Q: What does hybrid DFT (HSE06) give for Li4IBrCl2 (Pmn21, orthorhombic)?
A: The computed Eg is 5.9 eV.

Q: What does hybrid DFT (HSE06) give for Na3LiZnRuO6 (C2, monoclinic)?
A: The computed Eg is 0.5 eV.

Task: estimate the hybrid DFT (HSE06) result for Cu2GeO3 (Cc).
Answer: computed Eg 1.6 eV

Task: estimate the hybrid DFT (HSE06) result for Sc6GeSe3S2 (C2/m, monoclinic).
Answer: computed Eg 0.0 eV

Q: What does DFT (r2SCAN) give for Hg2TcF6 (P-1)?
A: The computed Eg is 1.6 eV.

Task: estimate the hybrid DFT (HSE06) result for SiPBr (Pmn21, orthorhombic).
Answer: computed Eg 2.9 eV

Q: What does hybrid DFT (HSE06) give for Cs2PtCl4F2 (I4/mmm, tetragonal)?
A: The computed Eg is 3.2 eV.

Task: estimate the hybrid DFT (HSE06) result for RbRhF5 (Imma, orthorhombic).
Answer: computed Eg 2.7 eV

Task: estimate the hybrid DFT (HSE06) result for LaCuCl4 (I41/amd).
Answer: computed Eg 4.2 eV

Q: What does hybrid DFT (HSE06) give for C11H16O2 (P21)?
A: The computed Eg is 4.8 eV.

Task: estimate the hybrid DFT (HSE06) result for RbLaCdO3 (P21/m).
Answer: computed Eg 3.6 eV

Task: estimate the DFT (r2SCAN) result for Sm2Al3Ge4 (Cmce, orthorhombic) (remark: 4f levels left out).
Answer: computed Eg 0.0 eV